First-principles data

crystal	symmetry	method	result
InMnCs2F6	#131	HSE06 hybrid DFT	theoretical smallest valence-to-conduction band separation at the same k-point 2.74 eV
Ti3O12S2	#66	r2SCAN+U+rVV10	magnetization M 0.00 μB per atom